Simulation summary

| formula | case | functional | remark | result |
|---|---|---|---|---|
| Hf(OiPr)4 adsorbed on amorphous SiO2 with 2.1 OSiMe3 and 2.1 OH per nm² | coverage 0.69 per nm², intact | ωB97M-V//r2SCAN+rVV10 | not checked against measurements; one small patch, and a learned potential made the glass; counts from the monomer, though the vapour can be largely dimers; the surface is metastable, as it has a lower form; at best metastable, as a reacted form is lower in r2SCAN+rVV10 | ΔE_ads (negative means binding) -1.32 eV |
| Si₂H₆ on acac-precovered Ru(0001) (1.9 acac/nm²) | 1.59 nm² cell, acac: acetylacetonate | optB88-vdW//rev-vdW-DF2 | the same calculation in rev-vdW-DF2 missed its lab check on clean surfaces; an adsorbate has partly split; it may split as it lands | binding energy to the surface (negative if bound) -4.31 eV |